Computed values

1. Cr2MgS4 (Fd-3m, cubic): r2SCAN κ-weighted median phonon MFP (r2SCAN, BTE, 300 K) 141.0 nm, τ_4ph⁻¹/τ_tot⁻¹ for heat-carrying modes (r2SCAN-BTE, T = 300 K) 4.5 %